- TaNbW₂C₂N₂ (space group Pmm2): LDA near-Fermi-level density of states (DOS, window half-width ≈ 0.2 eV) 0.146 states/eV per atom
- GaAl₆As₇ (space group R3m): PET-MAD-S 1.6 (machine-learned potential) Voigt–Reuss–Hill shear modulus 39.96 GPa, modulus of elasticity (Hill average) 100.2 GPa
- Ga₂AlAs₂Sb (space group P3m1): GGA-PBE length of lattice vector a 4.177 angstrom, c 10.22 angstrom, D_calc 4.710 g/cm3, mean nearest-neighbour distance 2.518 angstrom
- half-Heusler LuNiSb (space group F4̄3m): GGA-PBEsol lowest optical phonon frequency at Γ (imaginary shown as negative) 161.4 1/cm
- InS, sheet: GGA-PBEsol E_vac − E_VBM 6.4 eV
- HfZrO4 (space group P-4m2), +3% uniaxial strain along [001]: GGA-PBEsol calculated minimum direct band gap 4.374 eV
- Ag3Sb (space group Pm-3m): GGA-PBE (remark: doubtful) average vF 10.66 10⁵ m/s
- CrMoO₆ (space group P4/mmm): r²SCAN near-Fermi-level density of states (DOS, window half-width ≈ 0.2 eV) 0.413 states/eV per atom
- K₂MgHfO₄ (space group C2/m), uniaxial ε_[001] = +2%, ε⊥ = 0: GGA-PBE strain energy 2.711 meV per atom, applied uniaxial stress (σ > 0 for tension) 3.013 GPa
- TaNb2TiN4 (space group R3m), on the lattice of TaNb2VN4: revPBE near-Fermi-level density of states (DOS, window half-width ≈ 0.2 eV) 0.447 states/eV per atom
- CuPH₄ (space group Cmmm): LDA formation energy from the elements 0.3 eV atom⁻¹
- LaBiFe₂O₆ (space group R3), (112̄0)-plane biaxial strain: -4.5%: TPSS maximum local spin moment 3.690 Bohr magnetons